DFT results

LuPb2 (space group I4/mmm), (001) surface, 11.0 Å film by r2SCAN+SOC => work function 4.49 eV
ScGeO (space group P4/nmm), (100) surface plane, 9.2 Å thin film by HSE06 => work function 3.59 eV
MgY2Ag, (110) thin film, thickness ~10 Å, Au replacing the outermost Ag atoms by HSE06 => work function 3.68 eV
AuAg5 (space group P4/mmm), (110) surface plane, 8.2 Å thin film by r²SCAN => work function 4.25 eV
Nb4V2C3, (10-10) thin film, thickness ≈ 9 Å, indexed as {11-20} in the underlying hexagonal cell, W substituted for the outermost Nb by HISS (remark: doubtful) => work function 3.66 eV
TiCoGe (space group Pnma), (100) surface plane, 12.3 Å thin film by r²SCAN => work function 2.86 eV
Co2Ni (space group I41/amd), (001) surface, 20.7 Å film by PBEsol => work function 4.80 eV
ScPdAu4 (space group C2/m), (010) surface plane, 17.3 Å thin film by r²SCAN => work function 4.80 eV
PbS (space group P6_3/mmc), (11-20) surface plane, 6.1 Å thin film by r²SCAN => work function 4.43 eV; vs measured: PbS (Fm-3m): work function = 4.8 eV
CaFeNiSi2 (space group I-4m2), (100) surface plane, 5.8 Å thin film by WC (remark: doubtful) => work function 3.66 eV
HfZrTiTe6 (space group Cm), two-dimensional (2D) nanosheet, layer number N = 1 by LDA => work function 5.03 eV
LaAg3Zn2 (space group P63/mmc), (10-10) surface, 11.8 Å film by optPBE-vdW => work function 4.10 eV
Fe2NiGa (space group I4/mmm), (100) surface plane, 3.5 Å thin film by LDA+SOC => work function 4.74 eV
Ru4Ir4Ni (space group I4/mmm), (001) surface plane, 7.5 Å thin film by r²SCAN => work function 5.27 eV
Fe2Pd5 (space group C2/c), (001) surface, 10.5 Å film by HISS => work function 4.55 eV
Zr2PdZn2 (space group P4/mbm), (100) surface plane, 10.0 Å thin film by PBEsol => work function 3.57 eV